First-principles data

| Crystal | Symmetry | Case | Theory | Remark | Result |
|---|---|---|---|---|---|
| O diffusion along the Σ7 (0001) twist grain boundary in hcp Ru | - | - | DFT-PBEsol | the same calculation in r2SCAN missed its lab check | segregation energy from the energetically most favorable site in bulk ruthenium (negative if exothermic) -1.31 eV |
| H-terminated 4H-SiC(0001̄) (one H per top C) with 9.2 H per nm² replaced by Cl | - | removal of one surface atom as SiCl4(g), surface area of 0.98 nm² per cell | RPBE//r²SCAN+rVV10 | not checked against measurements; a rebuilt layer, which a real surface needn't reach; an upper bound; on the hexagonally stacked one of this polytype's two terraces | removal energy of the most easily removed site found, with surface species providing any ligands 4.16 eV |
| amorphous In-Ga oxide (In:Ga = 1:5) | - | Ga atom (bonded to 4 O; 3.47 Å from the defect) at interstitial H (charge -1; as a hydroxyl; nearest metals In at 2.5 Å, Ga at 2.6 Å, Ga at 2.6 Å, In at 3.0 Å and Ga at 3.2 Å) | DFT-r2SCAN | such values missed their lab check; a learned potential made the glass; metals trap two of the electrons, and in HSE06 such forms are almost never as stable as charge +1; the sign means little, as η is near 1 | ⁷¹Ga QCC (C_Q) -14.5 MHz; asymmetry parameter η of the electric field gradient tensor 0.91 |
| CH₃NCH₂* → CH₃NCH* + H* on the Al-terminated D0₂₃ ZrAl₃(110) surface | - | - | rev-vdW-DF2 | this method missed its lab check | forward activation barrier from the adsorbed reactant 0.66 eV; energy of the activated complex relative to the reactant in the gas phase -0.93 eV |
| nitrogen vacancy near the Al₂O₃/GaN(0001) interface | - | N-face GaN(0001̄)/Al₂O₃, interface no. 2, 0.9 Å on the GaN side | TASK | one site in one model; a metastable level in HSE06; includes a wider rearrangement of the stack; the defect moves or rebonds away from this site; an unsure charge correction; the same calculation in HSE06 missed its lab check | ε(+3/+2) − E_VBM, GaN 1.98 eV |
| interstitial carbon near the interface of SiO₂ on Si₃N₄ | - | 1.3 Å into the amorphous SiO2 from interface 2, bonded to 1 N + 1 O + 1 Si at charge +2, bonded to 1 O + 2 Si at charge -2 | HISS | one site in one model; the same calculation in HSE06 missed its lab check | -1/-2 trap level above the valence band edge of amorphous Si₃N₄ 4.40 eV |
| RhF₆ + H₂O₂ → Rh(OOH)F₅ + HF (gas-phase protonolysis) | - | - | ωB97X-D3(BJ) | spin-contaminated; a ground state's spin is unsure; a species has a lower, rearranged form | reaction entropy change ΔS at 298 K and a pressure of 1 bar 8.1 J/(mol K); ΔZPE_rxn -6.4 kJ mol⁻¹ |
| hydroxylated (0001) surface of hexagonal La₂O₃ with 10.0 OH groups per nm² | - | C atom (bonded to O and 2 C, and to O of the surface) of intact adsorbed hexafluoroacetylacetone (enol), coverage 0.83 × 10¹⁴ cm⁻² | r²SCAN on r²SCAN+rVV10 geometries | one of several forms of this termination; the surface is metastable, as it has a lower form; a bond of the surface opens | Bader effective charge of carbon in the ground state 1.18 e |
| a-InGaZnO (In:Ga:Zn = 1:3:2) | - | Ga atom (bonded to 4 O; 3.69 Å from the defect) at an O vacancy with one H 3.8 Å away (charge -1; as H on metal; the missing O was bonded to 3 Ga; the metals nearest to the vacant site are Ga at 1.4 Å, In at 2.1 Å, Zn at 2.4 Å, Ga at 3.3 Å and Ga at 3.4 Å) | HSE06 on r²SCAN geometries | such values missed their lab check; a learned potential made the glass; metals trap two of the electrons, and in HSE06 such forms are almost never as stable as charge +1; the sign means little, as η is near 1 | ⁷¹Ga QCC (C_Q) -10.1 MHz |
| alpha-aluminum oxide | - | La–Ge complex (La_Al–Ge_Al), charge 0, spin 1/2, about C1 symmetry, nucleus: La with 9 O at 2.14 to 2.88 Å, part of the defect, 3.31 Å from the atom with the most spin | PBEsol on HSE06 geometries | this charge is never the stable one | local spin population from Voronoi analysis 0.003 electrons |
| cubic diamond (carbon) | - | substitutional Zr dopant (Zr_C), charge -1, spin 1/2, about D2d symmetry, nucleus: Zr with 12 C at 1.93 to 2.60 Å, part of the defect and with the most spin | r²SCAN on HSE06 geometries | - | local spin population from Voronoi analysis 0.419 electrons |
| HfZrO4 | Pc | Si on Hf's site next to a vacancy of O, polar orthorhombic phase, Hf and Zr in alternate (001) planes, charge -1, spin 1/2, on the O site with 2 Hf and 1 Zr at a mean 2.11 Å, about C1 symmetry, nucleus: O with 1 Si at 1.73 Å, 1 Hf at 2.09 Å and 1 Zr at 2.28 Å, 1.73 Å from the atom with the most spin | DD-PBE0 on HSE06 geometries | - | isotropic ¹⁷O hyperfine constant A_iso -14.5 MHz; ¹⁷O anisotropic HFCC A_aniso (A∥ = A_iso + 2A_aniso) -5.48 MHz; local spin population from Voronoi analysis 0.036 electrons |
| clean rutile SnO₂(110) slab | - | ordered monolayer of the carboxylic acid C12H22O2 (R-COOH → RCOO* + H*, R = undec-10-enyl, H* on a surface anion), 3.11 × 10¹⁴ molecules/cm², 2 per cell | rev-vdW-DF2 | sensitive to the slab's thickness | number of gauche defects in the tails 0 per cell; average number of bonds formed with the substrate 1.5 per molecule; avg. bond length, adsorbate O to substrate Sn 2.17 Å |
| LiNbO3-type lithium tantalate | - | Fe substitutional on Li (Fe_Li), under the most favourable growth conditions for the dopant, Δμ_Fe = 0 eV and Δμ_Li = -2.4 eV relative to the elemental phases | r²SCAN with HSE06 band edges | not checked against measurements | defect formation energy at the valence band maximum (q = +4) -9.39 eV; defect formation energy at the valence band maximum (q = +3) -7.95 eV; defect formation energy at the valence band maximum (q = +2) -6.66 eV; defect formation energy at the valence band maximum (q = +1) -3.35 eV; defect formation energy at the valence band maximum (q = 0) 1.26 eV; defect formation energy at the valence band maximum (q = -1) 6.31 eV |
| gas-phase ligand exchange between Rh(CH₂CHCH₂)(CO)₂ and In(CH₃)₃ to form Rh(CH₃)(CO)₂ and In(CH₂CHCH₂)(CH₃)₂ | - | - | CCSD(T)//ωB97X-D3(BJ) | not checked against measurements | enthalpy change from reactants to products at 298 K 163.1 kJ mol⁻¹ |
| tungstenite (tungsten disulfide) | P6₃/mmc | vacancy–N complex (v_S–N_S), 2H polytype, at the measured lattice, charge -1, C1 symmetry, local vibrational mode: the highest of 4, mainly a stretch of W-N | RPBE | - | harmonic vibrational frequency 597 cm-1 |
| C replacing O, plus added H, near the interface of an amorphous SiO₂ layer on amorphous InGaZnO₄ | - | in the amorphous SiO₂, 1.2 Å away from interface 1 | HISS | one site in one model; shallow levels aren't counted; the passivant doesn't stay bonded at the defect; includes a wider rearrangement of the stack | most stable defect charge state with the Fermi energy at the amorphous InGaZnO₄ valence-band edge 7 e; stable charge state with the Fermi level at the conduction band minimum of a-InGaZnO₄ -1 e |
| reaction Al(N(CH3)2)(iPr-amd)* → Al(N(CH3)2)* + iPr-amd* on Al/Cu-terminated θ-CuAl2(101) | - | iPr-amd: N,N'-diisopropylacetamidinate | harmonic transition-state theory on optB88-vdW//rev-vdW-DF2 | the same calculation in rev-vdW-DF2 missed its lab check on barriers; the saddle has no imaginary mode on a rigid slab; the surface itself rearranges; the barrier may be too low, as DFT didn't follow the whole path; DFT didn't follow the whole path | base-10 logarithm of the forward reaction rate constant in s⁻¹ at 200 °C -3.4; base-10 logarithm of the forward reaction rate constant in s⁻¹ at 300 °C -0.7; base-10 logarithm of the forward reaction rate constant in s⁻¹ at 400 °C 1.2; log10 k_b (s⁻¹ per site, unit coverages) at 300 °C 5.1 |
| reaction Pt(CH3)3(Cp)* + O* → Pt(cyclo[CCHCHCHCH])(CH3)3* + OH* on Pt(111) | - | - | RPBE//rev-vdW-DF2 | - | E_TS − E_IS, with the reactants adsorbed separately as the initial state 0.62 eV |
| NiSi | Pnma | free-standing 1.17 nm thick (010) film, 7 atomic layers, with 3.5 Cl atoms/nm² adsorbed in an ordered layer on the top face | RPBE on rescaled r²SCAN geometries | not checked against measurements | adsorption energy per Cl atom relative to ½ Cl₂ (negative = bound, no ZPE) -1.92 eV |
| titanium monosilicide | Pnma | Co substitutional on Si (Co_Si), element-rich limits at μ_i = μ_i(pure element) or where a vacancy formation energy reaches zero, other compounds neglected | optB86b-vdW on r²SCAN geometries | not checked against measurements | heat of solution of bulk cobalt at the Ti-rich limit -0.46 eV; heat of solution of bulk cobalt at the Si-rich limit 1.09 eV |
| gaseous Sc(OEt)3 | - | name: triethoxoscandium | ωB97M-V without VV10//ωB97X-D3(BJ) | - | permanent dipole moment 0.39 D |
| deposition of solid W from one WCl₆(g) and 2 (CH₃)₂NNH₂(g), releasing 2 CH₃NCH₂(g), N₂(g) and 6 HCl(g) | - | - | rev-vdW-DF2 | this method missed its lab check, putting depositions too far uphill | electronic reaction energy ΔE_r 2.39 eV; reaction free energy at 200 °C with each gas at 1 bar -2.66 eV; reaction free energy at 300 °C with each gas at 1 bar -3.54 eV; reaction free energy at 400 °C with each gas at 1 bar -4.42 eV |
| H/Si(001)-(2×1) surface | - | neutral Sb atom on Si's site, in-plane supercell area of 2.36 nm² | HSE06-D3(BJ)//r²SCAN+rVV10 | a state is metallic, and so sensitive to the k-mesh; its electronic state is in doubt; its k-points omit Γ, so the gap may be too wide | computed gap of the thin slab with its surface states (with Sb in the ninth atomic layer) 0.06 eV |
| α-cristobalite SiO₂(101) at a hydroxyl coverage of 4.9 nm⁻² (one OH per silanol Si) | - | reaction In-O-H* + InMe3 → In-O-InMe2* + CH4 (next cycle's ligand exchange; following O-H* + InMe3 → O-InMe2* + CH4 and then O-InMe2* + H2O → O-InMe(OH)* + CH4 and then O-InMe(OH)* + H2O → O-In(OH)2* + CH4; the grafted In is bonded to one O and one OH of the surface), in-plane supercell area of 1.63 nm² | transition-state theory on HSE06-D3(BJ)//r²SCAN+rVV10 | r2SCAN+rVV10 missed its lab check on barriers; the reference surface relaxed to a lower form; the starting fragment isn't quite the equation's | log10 of the number of barrier crossings per second per free site from the gas at 1 Torr and 100 °C 0.3; log10 of the number of barrier crossings per second per free site from the gas at 1 Torr and 200 °C 0.1; log10 of the number of barrier crossings per second per free site from the gas at 1 Torr and 300 °C -0.1; log10 of the number of barrier crossings per second per free site from the gas at 1 Torr and 400 °C -0.1; log10 of the rate constant (s⁻¹) for reaction from the adsorbed state at 100 °C 2.4; log10 of the rate constant (s⁻¹) for reaction from the adsorbed state at 200 °C 4.4 |
| chd(ads) → cyclo[CH₂CHCHCHCHCH](ads) + H(ads) on CO-precovered Ir(111) (5.8 CO per nm²) | - | 1.03 nm² cell, chd: 1,3-cyclohexadiene | harmonic transition-state theory on r²SCAN+rVV10//rev-vdW-DF2 | the same calculation in rev-vdW-DF2 missed its lab check on clean surfaces' barriers; the layer rearranges into a higher form than its reference, and a lower one may exist; may be too fast, as any rise to the separated fragments isn't counted | base-10 logarithm of the forward reaction rate constant in s⁻¹ at 200 °C 7.9; base-10 logarithm of the forward reaction rate constant in s⁻¹ at 300 °C 8.8; base-10 logarithm of the forward reaction rate constant in s⁻¹ at 400 °C 9.4 |
| HfO₂(1̄11) (monoclinic, hydroxylated, 2.3 terminal OH + 2.3 bridging OH + 2.3 H₂O per nm²) | - | Cl atom (bonded to Si, and to Hf of the surface; accepting an H bond from O) of intact adsorbed SiMe3Cl, coverage 0.76 × 10¹⁴ cm⁻² | r²SCAN ΔSCF on r²SCAN+rVV10 geometries | its lab check passed, but had no case like this | Cl 2p3/2 BE (vs. E_vac of the adsorbate-free surface, one-point calibration to experiment) 205.00 eV |
| tantalum nitride | P6̄m2 | (101̄0) cleavage with Cl replacing N atoms at the fracture plane, WC prototype, Cl coverage 2.95 nm⁻², i.e. 1 Cl per 4 primitive in-plane cells, charge-neutral supercell, cut through an interplanar gap of 1.70 Å, one face N-terminated and the other Ta-terminated | RPBE on rescaled r²SCAN geometries | not checked against measurements; may be of another magnetic state | change in work of separation per Cl solute atom vs. the undoped crystal, without surface relaxation -4.77 eV; σ_max of the rigid traction–separation curve (estimated at the r²SCAN peak position) 43.0 GPa; relative change in maximum cleavage stress with respect to the pristine crystal, estimated at the separation where the r²SCAN traction peaks -22.2 % |
| gaseous zirconium tetrafluoride (ZrF4) | - | Zr atom (bonded to 4 F), molecule in vacuo | all-electron r²SCAN ΔSCF on r²SCAN+rVV10 geometries | its lab check passed, but lacked some of these elements; less sure for a transition metal in a compound | XPS chemical shift of Zr 3d5/2 vs. Zr bonded to 4 Cl in ZrCl₄(g) 1.24 eV |
| aluminum nitride | - | N–H complex (Nᵢ–Hᵢ), charge +1, C1 symmetry, atom: the defect's N, with 1 H, 1 N and 2 Al as neighbours | DFT-r2SCAN | - | on-site force constant along the stiffest axis (all other atoms fixed) 51.1 eV/Å²; intermediate principal value of the onsite force-constant tensor Φ_ii (all other atoms clamped) 40.2 eV/Å²; minimum principal value of the onsite force-constant tensor Φ_ii (all other atoms clamped) 20.8 eV/Å² |
| SiH₃SiH₂SiH₂ adsorbed on silicon-terminated NbSi₂(101̄2) after deposition of 13.7 at./nm² of silicon | - | in-plane cell area 1.53 nm² | RPBE//rev-vdW-DF2 | the same calculation in rev-vdW-DF2 missed its lab check on clean surfaces; an adsorbed state may be short-lived; the layer has a lower arrangement that the search missed | ΔΔE_ads vs. clean surface (positive = weaker binding) 0.41 eV |
| oxygen vacancy near the HfO₂/GaN(0001) interface | - | 2.1 Å into amorphous HfO₂ from interface 2 (N face, (0001̄), of GaN), site bonded to 3 Hf | DFT-HSE06 | one site in one model; shallow levels aren't counted; a lower structure may be missing | most stable defect charge state with the Fermi energy at the valence-band maximum of GaN 2 e; q(E_F = E_CBM), GaN 0.00 e |